DFT results

rearranged amorphous InGaZnO₄ with OH, then modified by adding 6.9 HF per nm², recoil ejection of GaF2 from the surface, T = 0 K, supercell area 1.16 nm², outward normal recoil of the whole GaF₂ species, with its Ga atom 1.08 Å deeper than the topmost atom and 2 Ga–O bonds to the surface by r2SCAN molecular dynamics (remark: not checked against measurements; a learned potential made the glass) → estimated outward kinetic energy of the ejected GaF₂ after a recoil of 11.92 eV 0.68 eV, estimated outward kinetic energy of the ejected GaF₂ after a recoil of 12.58 eV 1.58 eV